Calculated properties

| crystal | space group | method | result |
|---|---|---|---|
| Ba3MgRu2O9 | P-3m1, no. 164 | r2SCAN shifted to the HSE06 gap | static refractive index n(0) 2.47; ion-clamped dielectric constant 6.12; n(589 nm) 2.74; double refraction at long wavelengths 0.024; Δn(589 nm) 0.061; absorption threshold for vertical transitions at α = 1 μm⁻¹ 2.81 eV |
| Rb4K2BiSb | P-6m2, no. 187 | r2SCAN shifted to the HSE06 gap + SOC | static refractive index n(0) 2.79; ion-clamped dielectric constant 7.79; n(589 nm) 2.61; double refraction at long wavelengths 0.138; Δn(589 nm) 0.145; absorption threshold for vertical transitions at α = 1 μm⁻¹ 0.53 eV |
| Ca2TiNbO6 | P2_1/m, no. 11 | r2SCAN+U shifted to the HSE06 gap | static refractive index n(0) 2.36; ion-clamped dielectric constant 5.57; n(589 nm) 2.41; double refraction at long wavelengths 0.300; Δn(589 nm) 0.961; absorption threshold for vertical transitions at α = 1 μm⁻¹ 1.55 eV |
| Sr3Th2NpN6 | C2/m, no. 12 | r2SCAN shifted to the HSE06 gap | static refractive index n(0) 2.67; ion-clamped dielectric constant 7.11; n(589 nm) 2.56; double refraction at long wavelengths 0.190; Δn(589 nm) 0.111; absorption threshold for vertical transitions at α = 1 μm⁻¹ 1.28 eV |
| Ba5In4Te4S7 | Imm2, no. 44 | r2SCAN+rVV10 shifted to the HSE06 gap | static refractive index n(0) 2.44; ion-clamped dielectric constant 5.98; n(589 nm) 2.68; double refraction at long wavelengths 0.141; Δn(589 nm) 0.192; absorption threshold for vertical transitions at α = 1 μm⁻¹ 2.42 eV |
| RbLiCaBr4 | P2_1/m, no. 11 | r2SCAN+rVV10 shifted to the HSE06 gap | static refractive index n(0) 1.74; ion-clamped dielectric constant 3.02; n(589 nm) 1.77; double refraction at long wavelengths 0.023; Δn(589 nm) 0.023; Abbe's number 35 |
| Cs2TlCd2F7 | I4/mmm | r2SCAN shifted to the HSE06 gap | static refractive index n(0) 1.62; ion-clamped dielectric constant 2.63; n(589 nm) 1.64; double refraction at long wavelengths 0.002; Δn(589 nm) 0.002; Abbe's number 49 |
| Cs3Tb2TmS6 | C2/m, no. 12 | r2SCAN+rVV10 shifted to the HSE06 gap | static refractive index n(0) 2.18; ion-clamped dielectric constant 4.75; n(589 nm) 2.28; double refraction at long wavelengths 0.055; Δn(589 nm) 0.070; Abbe's number 15 |
| K2Na2Gd4Nb2O13 | C2/c, no. 15 | r2SCAN shifted to the HSE06 gap | static refractive index n(0) 1.90; ion-clamped dielectric constant 3.60; n(589 nm) 1.93; double refraction at long wavelengths 0.013; Δn(589 nm) 0.015; Abbe's number 40 |
| CsTlTeF6 | P3 | r2SCAN shifted to the HSE06 gap + SOC | static refractive index n(0) 1.71; ion-clamped dielectric constant 2.91; n(589 nm) 1.74; double refraction at long wavelengths 0.066; Δn(589 nm) 0.074; Abbe's number 34 |
| C28H26N4NiS4 | P-1, no. 2 | r2SCAN+rVV10 shifted to the HSE06 gap | static refractive index n(0) 1.84; ion-clamped dielectric constant 3.39; n(589 nm) 1.89; double refraction at long wavelengths 0.317; Δn(589 nm) 0.360; Abbe's number 22 |
| Rb6GeBr8 | R-3, no. 148 | r2SCAN+rVV10 shifted to the HSE06 gap | static refractive index n(0) 1.77; ion-clamped dielectric constant 3.13; n(589 nm) 1.82; double refraction at long wavelengths 0.002; Δn(589 nm) 0.003; Abbe's number 21 |